First-principles data

We ran r²SCAN on Sc2Mn3Ir (space group #166) (remark: doubtful: it relaxed to a cell whose proportions differ from the given one's by over 8%) and found that its bulk elastic modulus is 83 GPa. When CuAgCdSnS4 (space group #82) is calculated with GAM, the bulk elastic modulus is 47 GPa. We ran MACE-MPA-0 (machine-learned potential) on NbIr7 (space group #225) and found that its bulk elastic modulus is 394 GPa. When SrLaPt2Sb2 (space group #164) is calculated with HSE, the bulk elastic modulus is 78 GPa. We ran MACE-MPA-0 (machine-learned potential) on ordered SrI0.5Br1.5 (space group #115) and found that its bulk elastic modulus is 27 GPa. When TlPO4 (space group #82) is calculated with SG4, the bulk elastic modulus is 17 GPa. When MgTe (space group #225) is calculated with PET-OMAD-S (machine-learned potential), the bulk elastic modulus is 53 GPa. We ran PET-OMat-S (machine-learned potential) on ScGaAlN3 (space group #107) and found that its bulk elastic modulus is 210 GPa. When Hf5InN4 (space group #6) is calculated with r²SCAN+D3(BJ), the bulk elastic modulus is 182 GPa. When GaP (space group Cmc21) is calculated with GGA-PBEsol, the bulk elastic modulus is 84 GPa. When GaP (cubic, F-43m) is measured, the bulk modulus is 89 GPa. When Ti2NbSn (space group #63) is calculated with PET-OMat-S (machine-learned potential), the bulk elastic modulus is 123 GPa. When BaMn2SbAs (space group I4mm) is calculated with GGA-PBEsol (remark: not the ground state), the bulk elastic modulus is 71 GPa. We ran AM05 on Li2GeN2 (space group I4/mmm) and found that its bulk elastic modulus is 42 GPa. We ran PET-MAD-S 1.6 (machine-learned potential) on Sr3PbTe4 (space group #47) and found that its bulk elastic modulus is 37 GPa. When Al2SnSi3O11 (space group #1) is calculated with rVV10, the bulk elastic modulus is 55 GPa. We ran GGA-PBEsol on K2Al2SeS3 (space group #1) and found that its bulk elastic modulus is 16 GPa. We ran GGA-PBEsol on Ca2AgIn (space group #225) and found that its bulk elastic modulus is 41 GPa. When SnPbC2Si8 (space group #1) is calculated with SevenNet-l3i5 (machine-learned potential), the bulk elastic modulus is 80 GPa. We ran MACE-MPA-0 (machine-learned potential) on Cd3ZnTe3S (space group Pmm2) and found that its bulk elastic modulus is 38 GPa. When ordered Ti0.5Hf0.5Cr2 (space group #216) is calculated with HSE, the bulk elastic modulus is 221 GPa. When CdHg3Se3Te (space group #160) is calculated with GGA-PBEsol, the bulk elastic modulus is 48 GPa. We ran PET-OMAD-S (machine-learned potential) on NbTiMo4 (space group #35) and found that its bulk elastic modulus is 207 GPa. We ran BEEF-vdW on SnGeSeTe (space group #160) and found that its bulk elastic modulus is 26 GPa. We ran GGA-PBEsol on Lu4Pt4AlGa (space group #12) and found that its bulk elastic modulus is 133 GPa. We ran HSE on TiAgCu (space group #107) and found that its bulk elastic modulus is 122 GPa. When W4SeS3Te4 (space group Pm) is calculated with rVV10, the bulk elastic modulus is 48 GPa. We ran PET-MAD-S 1.6 (machine-learned potential) on Sc3Tl2InSe6 (space group #12) and found that its bulk elastic modulus is 44 GPa. We ran Stillinger-Weber (force field) on Cd3Zn2Se4Te (space group #8) and found that its bulk elastic modulus is 58 GPa. We ran HSE on BaYAu2 (space group P4/mmm) and found that its bulk elastic modulus is 52 GPa. We ran SevenNet-l3i5 (machine-learned potential) on Ba2GaSn (space group #38) and found that its bulk elastic modulus is 21 GPa. We ran GGA-PBEsol on Sr2AuBi (space group #225) and found that its bulk elastic modulus is 41 GPa. We ran GGA-PBEsol on IrRhIn2 (space group #47) and found that its bulk elastic modulus is 187 GPa.